DFT results

bare amorphous HfO2, MoO2Cl2 adsorbed on a full inhibitor layer of aniline (bound by aniline → C6H6N* + H*; 1.7 per nm²), 1.19 nm² cell | rev-vdW-DF2//r²SCAN+rVV10 (remark: not checked against measurements; one patch of a glass that a learned potential made) | molecular adsorption energy (negative if bound): -1.32 eV
bare Ru(0001) surface, tris(acetylacetonato)rhodium adsorbed, 1.57 nm² cell | rev-vdW-DF2//r²SCAN+rVV10 (remark: this method missed its lab check on desorption; crowded by its periodic images; the adsorbed molecule has a nearly broken bond) | molecular adsorption energy (negative if bound): -3.51 eV
bare W(110) surface, WF6 adsorbed on a full inhibitor layer of acetic acid (bound by AcOH → C2H3O2* + ½ H2; 7.4 per nm²), 1.48 nm² cell | optB88-vdW//r²SCAN+rVV10 (remark: not checked against measurements; the adsorbed precursor is ionized, so this holds only at about one per cell) | molecular adsorption energy (negative if bound): -1.04 eV
bare Cu(111) surface, TiI4 adsorbed on a full inhibitor layer of butanethiol (bound by BuSH → C4H9S* + ½ H2; 6.1 per nm²), 1.48 nm² cell | optB88-vdW//r²SCAN+rVV10 (remark: not checked against measurements) | molecular adsorption energy (negative if bound): -0.75 eV